First-principles data

| Crystal | Symmetry | Case | Method | Remark | Result |
|---|---|---|---|---|---|
| Pt$_{4}$Au | C2/m | - | EAM (force field) | - | G$_{H}$ 44.17 GPa; polycrystalline Young's modulus (Hill) 124.6 GPa; Poisson's ratio (Voigt–Reuss–Hill average) 0.410; aggregate compressional wave velocity V$_{P}$ 3.721 km s⁻¹; v$_{t}$ (polycrystal) 1.453 km s⁻¹; elastic Debye temperature θ$_{D}$ 196.6 K |
| ordered Sr$_{0.5}$Ca$_{0.5}$Ga$_{2}$O$_{4}$ | Imm2 | neutral interstitial strontium (Sr$_{\mathrm{i}}$), 28-atom supercell, referenced to the pure elements | DFT (LDA) | doubtful: it includes the strain energy of another functional's geometry | formation energy -1.32 eV |